Computed values

With r2SCAN+rVV10, we obtain for methanesulfonic acid adsorbed on bare Cu(111) slab (simulation cell cross-section 0.88 nm²) a minimum O(molecule)–Cu(surface) distance of 2.15 Å and a Bader net charge of the adsorbate of -0.08 e.